Simulation summary

Compound & Symmetry & System & Theory & Remark & Result \\
\hline
ilmenite-type magnesium metastannate & R3̄ & Al substituting for Sn & r²SCAN with HSE06 band edges & further charges may be stable & 0–0 transition energy for electron capture starting from charge state 0 2.69 eV; d_FC (electron capture, initial charge state 0) 1.38 eV; mean phonon energy E_ph for capture of an electron by the 0 charge state 58 meV; lower limit of the Huang-Rhys parameter for electron capture at q = 0 23.9; classical energy barrier to non-radiative electron capture by the defect in charge state 0 0.31 eV; vertical emission energy for radiative electron capture by the 0 state 1.31 eV \\
As₂Se₃ (arsenic triselenide) & C2/m & Br substituting for Se, site 4i at 0.47 0 0.71 & HSE06 hybrid DFT & - & transition level (−1/+1) above E_v 0.87 eV; transition level (−1/+1) below E_c 0.13 eV \\
BaYCuS₃ & Cmcm & - & r2SCAN meta-GGA & - & E_form -1.99 eV atom⁻¹ \\
KSb & P2₁/c & Te substituting for Sb, site 4e at 0.32 0.6 0.29 & HSE06 hybrid DFT & - & donor level (0/+1) above E_v 0.69 eV; donor ionization energy (0/+1) 0.54 eV; acceptor ionization energy (−1/0) 0.96 eV; acceptor level (−1/0) below E_c 0.27 eV \\